Computed values

## AlN, substitutional Be impurity at the Al site, in its lowest form at each charge
hybrid DFT (HSE06) results
remark: not checked against measurements
ΔE^f (q = -1, EF = Ev, hydrostatic, ΔV/V0 = -1.5%): -83 meV
ΔE^f (q = -1, EF = Ev, hydrostatic, ΔV/V0 = +1.5%): 76 meV
strain-induced shift in formation energy under -2% in-plane biaxial strain on (001), q = -1, EF = E_VBM: 4 meV
strain-induced shift in formation energy under +2% in-plane biaxial strain on (001), q = -1, EF = E_VBM: -57 meV
ΔE^f (q = -1, EF = Ev, σ ∥ [100], ε = -1%): 8 meV
ΔE^f (q = -1, EF = Ev, σ ∥ [100], ε = +1%): -10 meV

## Ru(CH2CHCHCH)(CO)3(ads) → Ru(CO)3(ads) + CH2CHCHCH(ads) on Ru(0001)
harmonic transition-state theory on rev-vdW-DF2 results
remark: this method missed its lab check on barriers; the barrier may be far too high, as the path may not begin at the reactant's lowest pose
log10(k1/s⁻¹), forward step, T = 200 °C: 7.6
log10(k1/s⁻¹), forward step, T = 300 °C: 8.8
log10(k1/s⁻¹), forward step, T = 400 °C: 9.6
log₁₀(k_−1/s⁻¹), reverse step, per site with θ = 1 for each reacting adsorbate, T = 300 °C: 7.4